Calculated properties

AlCoFe4(11-20) slab (space group P3m1, No. 156); DFT-r2SCAN; E_surf: 2.36 J m⁻²
Ir2Fe3(101) slab (space group I4/mmm, No. 139); DFT-r2SCAN; E_surf: 2.69 J m⁻²
GaBePSe(01-15) slab (space group R3m, No. 160); DFT-r2SCAN (remark: may be polar); E_surf: 1.01 J m⁻²
Fe3Nb4(10-12) slab (space group P6/mmm, No. 191); DFT-r2SCAN; E_surf: 2.53 J m⁻²
Pt2Rh4Ce2B(102) slab (space group P4/mmm, No. 123); DFT-r2SCAN; E_surf: 1.83 J m⁻²
Ag3Zr2F14 (space group C2/m), (100) surface; DFT-r2SCAN; E_surf: 0.36 J m⁻²
YNa2KI6(0001) slab (space group R3, No. 146); r2SCAN+rVV10; E_surf: 0.13 J m⁻²
tetragonal dichromium boride(101) slab, spin-unpolarized; DFT-r2SCAN; E_surf: 3.67 J m⁻²
AgCu8(301) slab (space group I4/mmm, No. 139); DFT-r2SCAN; E_surf: 1.43 J m⁻²
Al2HgSb2O7(10-11) slab (space group R32, No. 155); DFT-r2SCAN (remark: may be polar); E_surf: 1.13 J m⁻²
cubic BAs (space group F-43m), (210) surface; DFT-r2SCAN (remark: may be polar); E_surf: 1.83 J m⁻²
β-AuTi3(210) slab; DFT-PBEsol; E_surf: 2.33 J m⁻²
ZrHfSb(210) slab (space group Pnma, No. 62); DFT-r2SCAN; E_surf: 1.40 J m⁻²
Ni2Mg2H5(001) slab (space group P4/mmm, No. 123), spin-unpolarized; DFT-PBEsol; E_surf: 1.08 J m⁻²
SnAuMgLi(331) slab (space group F-43m, No. 216); r2SCAN+rVV10; E_surf: 0.67 J m⁻²
FeCaSi2O6(010) slab (space group C2/c, No. 15); DFT-r2SCAN; E_surf: 0.93 J m⁻²
Al2AsP (space group P-4m2), (100) surface; DFT-r2SCAN; E_surf: 0.94 J m⁻²
AlGa4Co(100) slab (space group I4/mcm, No. 140), spin-unpolarized; DFT-PBEsol; E_surf: 1.15 J m⁻²
RbMgBr3 (space group P63/mmc), (30-31) surface; r2SCAN+rVV10; E_surf: 0.23 J m⁻²
Al3Co20B6(110) slab (space group Fm-3m, No. 225); DFT-r2SCAN; E_surf: 2.53 J m⁻²
AlCdAgTe3(100) slab (space group C222_1, No. 20); r2SCAN+rVV10 (remark: perhaps lowered by a distortion); E_surf: 0.43 J m⁻²
Sn2Zn2As3N(100) slab (space group C2, No. 5); DFT-r2SCAN; E_surf: 0.69 J m⁻²
ZrAg2TeO6(01-15) slab (space group R-3, No. 148); DFT-r2SCAN (remark: may be polar); E_surf: 1.22 J m⁻²
Cs2HgSnSe4 (space group I-42m), (211) surface; DFT-r2SCAN; E_surf: 0.26 J m⁻²
CaCu3Ti4O12 (space group Im-3), (110) surface; DFT-r2SCAN; E_surf: 1.30 J m⁻²
Co3Ga2 (space group P4/mmm), (111) surface; DFT-r2SCAN; E_surf: 1.83 J m⁻²
TlLa3(211) slab (space group Pm-3m, No. 221); DFT-r2SCAN; E_surf: 0.86 J m⁻²
CoFe6(10-17) slab (space group R-3m, No. 166); DFT-r2SCAN; E_surf: 2.58 J m⁻²
Ga2CuSc3(11-21) slab (space group P-3m1, No. 164); DFT-r2SCAN; E_surf: 1.46 J m⁻²
CdLi4O3(132) slab (space group Imm2, No. 44); DFT-r2SCAN; E_surf: 0.75 J m⁻²
A15 SnMo3(110) slab; DFT-r2SCAN; E_surf: 2.35 J m⁻²
PrRhIn (space group P-62m), (21-31) surface; DFT-r2SCAN; E_surf: 1.16 J m⁻²